Computed values

revPBE run on Ca2Mg5Si8O22(OH)2 (C2/m) finished: calculated band gap = 4.89 eV
r²SCAN0 run on orthorhombic EuF3 finished: calculated band gap = 6.61 eV